Calculated properties

crystal & case & method & remark & result \\
\hline
oxygen interstitial near the heterointerface of an amorphous Al$_2$O$_3$ film on amorphous InGa$_3$Zn$_2$O$_8$ & host a-Al$_2$O$_3$, depth from interface 2: 2.9 Å, bonded neighbors: 4 Al at q = +2, 3 Al at q = -2 & TASK & one site in one model; a metastable level in HSE06; the same calculation in HSE06 missed its lab check & transition level above valence band of amorphous InGa3Zn2O8 (-1/-2) 1.09 eV \\
vacant O site near the boundary between non-crystalline HfO$_2$ and non-crystalline InGa$_3$Zn$_2$O$_8$ & d = 3.0 Å from interface 2 into a-HfO$_2$, local coordination 3 × Hf & HSE06 & one site in one model; one charge is only metastable; not converged with the cell's size; a lower structure may be missing; this method missed its lab check & transition level above valence band of amorphous InGa3Zn2O8 (+2/+1) 4.09 eV; transition level below conduction band of amorphous InGa3Zn2O8 (+2/+1) -1.22 eV; transition level above valence band of amorphous HfO2 (+2/+1) 4.00 eV; transition level below conduction band of amorphous HfO2 (+2/+1) 1.56 eV; transition level above valence band of amorphous InGa3Zn2O8 (+2/0) 3.92 eV; transition level below conduction band of amorphous InGa3Zn2O8 (+2/0) -1.06 eV \\